zeta-Ta₄C₃ (space group R3̄m, No. 166); PBEsol; volume 12.1 Å³ per atom
Be2GeO4 (space group Pc); r²SCAN; volume 9.3 Å³ per atom